Calculated properties

1. the gas-phase ligand exchange InF3 + Si(CH3)3(N(CH3)2) → In(N(CH3)2)F2 + SiF(CH3)3: ωB97X-D3(BJ) reaction entropy at 298 K and 1 bar 4.6 J/(mol K), zero-point contribution to the reaction enthalpy -0.5 kJ/mol
2. gas-phase protolysis MoH(CH3O)Cp2 + CH3OH → Mo(CH3O)2Cp2 + H2: ωB97X-D3(BJ) reaction entropy at 298 K and 1 bar -54.8 J/(mol K), zero-point contribution to the reaction enthalpy -18.6 kJ/mol
3. gas-phase ligand exchange Pt(CH3)3Cp + AlH3 → PtH(CH3)3 + AlH2Cp: ωB97X-D3(BJ) (remark: a species has a lower, rearranged form) reaction entropy at 298 K and 1 bar 41.5 J/(mol K)
4. gas-phase protolysis Ru(CH3)Cp(CO)2 + HCOOH → Ru(HCOO)(CH3)(CO)2 + CpH: ωB97X-D3(BJ) reaction entropy at 298 K and 1 bar 11.1 J/(mol K), zero-point contribution to the reaction enthalpy -3.4 kJ/mol
5. the gas-phase silylation TaCp(CO)4 + SiH4 → Ta(SiH3)(CO)4 + CpH: ωB97X-D3(BJ) (remark: an atom bridges the metal and another atom in the product) reaction entropy at 298 K and 1 bar 40.6 J/(mol K), zero-point contribution to the reaction enthalpy 3.2 kJ/mol